[PBE+D3(BJ)] TiZrS4 (space group P-3m1, No. 164): D_calc = 3.713 g cm⁻³, mean distance to the closest neighbouring atom = 2.488 Å, lattice parameter along the a axis = 3.509 Å, unit cell dimension c = 22.43 Å, average of the 6 shortest interatomic distances from the Ti site = 2.443 Å
[HSE06@PBE] Sn2SSe, 2D sheet, fixed Ge2SSe cell: calculated energy gap = 1.51 eV
[HSE06@PBE] Al4SnSiO10 (space group Amm2, No. 38): calculated smallest valence-to-conduction band gap at the same k-point = 5.527 eV
[Tersoff (force field)] Ge3Si5 (space group P3m1, No. 156), ε_biax = -1% in the (0001) plane: cell volume per atom = 20.6 Å^3/atom